With hybrid DFT (HSE06), we obtain for GaGeSbO₆ (space group P4₂nm) a net magnetic moment μ of 0.00 μ_B/atom.
With r2SCANh, we obtain for AgZn2GaS4 (space group I-42m) a calculated E_g^dir of 2.71 eV, a calculated band-gap energy (incl. SOC) of 2.70 eV, a mass per unit volume of 4.42 g/cc and a formation energy with respect to competing phases of 10 meV atom⁻¹.